Calculated properties

| Crystal | Symmetry | Theory | Mean electron mass [m_e] |
|---|---|---|---|
| SrZrP2O8 | C2/m | DFT-r2SCAN | 1.93 |
| Al5P3As2 | R3m | r2SCAN-L | 0.34 |